{"formula": "CaLaIrGe2", "sg": "C2/m", "xc": "r²SCAN", "plasma frequency [eV]": 3.03, "Fermi velocity v_F (rms) [×10⁵ m/s]": 4.14, "figure of merit ρ_0λ [×10⁻¹⁶ Ω m²]": 24.8, "lowest plasma frequency ω_p [eV]": 1.65, "maximum Drude plasma frequency [eV]": 4.10, "ρλ along the most favorable axis [×10⁻¹⁶ Ω m²]": 14.9}
{"formula": "Ba₆CuIn₂N", "sg": "C2/m, no. 12", "xc": "r²SCAN", "spontaneous magnetization [T]": 0.051, "degree of spin polarisation at the Fermi energy [%]": -53}
{"formula": "C₃Ge₃Mo₄V₂", "sg": "C2/c, no. 15", "xc": "r²SCAN", "closest V–C contact distance [Å]": 2.04, "closest Mo–C contact distance [Å]": 2.13, "closest V–Ge contact distance [Å]": 2.62}
{"formula": "IrMnNi₆", "sg": "P4/mmm, no. 123", "xc": "r²SCAN", "volume per atom [A^3/atom]": 11.5}
{"formula": "Ca₂Mn₃O₁₂Sr₂Ti", "sg": "Pm, no. 6", "xc": "r²SCAN+U", "elastic stiffness constant C11 [GPa]": 314, "elastic stiffness constant C12 [GPa]": 130, "elastic stiffness constant C13 [GPa]": 127, "elastic stiffness constant C22 [GPa]": 311, "elastic stiffness constant C23 [GPa]": 116, "elastic stiffness constant C33 [GPa]": 321}
{"formula": "Bi₃Mg₈Rh₂", "sg": "Cmmm, no. 65", "xc": "r²SCAN", "volume per atom [A^3/atom]": 23.0}
{"formula": "C₂PbSSc₄", "sg": "P6̄m2, no. 187", "xc": "r²SCAN", "optical absorption per unit volume of a small spherical particle in water between 400 and 700 nm [μm²/μm³]": 16, "optical absorption per unit volume of a small spherical particle in water between 700 and 1350 nm [μm²/μm³]": 6.1}
{"formula": "AgCa₁₂Sr₃", "sg": "P4/mmm, no. 123", "xc": "r²SCAN", "spontaneous magnetization [T]": 0.021, "degree of spin polarisation at the Fermi energy [%]": -9}
{"formula": "La4Al5Br2", "sg": "Cmmm", "xc": "r²SCAN", "reflectivity (450 nm) [%]": 39, "reflectivity (550 nm) [%]": 46, "reflectivity (633 nm) [%]": 43, "reflectivity (650 nm) [%]": 44}
{"formula": "B2 TaRu", "sg": "Pm-3m", "xc": "r²SCAN", "⟨μ_spin(Ru)⟩ including induced moments [μB]": 0.53}
{"formula": "C₉H₉BN₆O₃", "sg": "P6₃/m, no. 176", "xc": "r²SCAN+rVV10", "formation energy relative to the convex hull [meV per atom]": 195, "energy of cohesion [eV/atom]": 5.14, "density [g/cm³]": 1.62}
{"formula": "La₃MgO", "sg": "Imm2, no. 44", "xc": "r²SCAN+rVV10", "closest La–O contact distance [Å]": 2.34, "closest La–Mg contact distance [Å]": 3.36}
{"formula": "As₄Co₆Zr", "sg": "P6̄m2, no. 187", "xc": "r²SCAN", "As 4p PDOS per atom integrated over occupied states": 3.7, "band center ε_4p − E_F of occupied As states [eV]": -5.35}
{"formula": "Er₃K₃Se₈Zr", "sg": "R3̄m, no. 166", "xc": "r²SCAN+rVV10", "ab-plane hole mass [m_e]": 0.45, "c-axis hole mass m_h,c [m_e]": 6.6}
{"formula": "Ag₃Al₂Ga", "sg": "Pmmn, no. 59", "xc": "r²SCAN", "reflectivity (450 nm) [%]": 75, "reflectivity (550 nm) [%]": 73, "reflectivity (633 nm) [%]": 70, "reflectivity (650 nm) [%]": 70}
{"formula": "LaSr₃Te₆Y₂", "sg": "C2/m, no. 12", "xc": "r²SCAN+rVV10", "volume per atom [A^3/atom]": 33.2}
{"formula": "Nb₄S₈Ta", "sg": "P6₃/mmc, no. 194", "xc": "r²SCAN", "spontaneous magnetization [T]": 0.052, "degree of spin polarisation at the Fermi energy [%]": 87}
{"formula": "Ge₄K₄Li₂O₁₃Ti", "sg": "P4nc, no. 104", "xc": "r²SCAN", "formation energy relative to the convex hull [meV per atom]": 0.0, "energy of cohesion [eV/atom]": 4.84, "density [g/cm³]": 3.43}
{"formula": "F₂SSn₂", "sg": "C2/m, no. 12", "xc": "r²SCAN+rVV10", "b-axis hole effective mass [m_e]": 0.48, "m* of holes at 5° from the a-axis [m_e]": 0.56, "effective mass of holes at 5° to the ab-plane normal [m_e]": 2.8}
{"formula": "Al₂Ba₇O₁₉Sc₆", "sg": "P6₃/mmc, no. 194", "xc": "r²SCAN", "m_e* (∥ ab) [m_e]": 0.80, "electron effective mass along [001] [m_e]": 11}
{"formula": "Ca2NiSi", "sg": "R3m", "xc": "r²SCAN+rVV10", "bare conduction-electron plasma energy E_p [eV]": 3.87, "lowest principal unscreened plasma frequency [eV]": 2.29, "lowest plasmon frequency [eV]": 11.82, "plasmonic figure of merit −ε′/ε″ at 633 nm": 0.53, "solar absorptance at zero transmittance [%]": 39, "daylight transmittance of a 10 nm film [%]": 51}
{"formula": "C₂₅H₂₇N₃O₄", "sg": "P1, no. 1", "xc": "r²SCAN+rVV10", "N 2p PDOS per atom integrated over occupied states": 3.1, "centroid of the occupied N 2p PDOS (E_VBM = 0) [eV]": -5.04}
{"formula": "Cl₆HMoTl", "sg": "P1, no. 1", "xc": "r²SCAN+U+rVV10", "calculated minimum direct band gap [eV]": 1.38, "calculated E_g^SOC [eV]": 1.18}
{"formula": "LaO₆SbZr", "sg": "P312, no. 149", "xc": "r²SCAN", "shear modulus G [GPa]": 55.4, "elastic modulus [GPa]": 146, "ν": 0.32, "density [g/cm³]": 5.69, "bulk modulus under hydrostatic loading [GPa]": 130, "universal elastic anisotropy index": 0.70}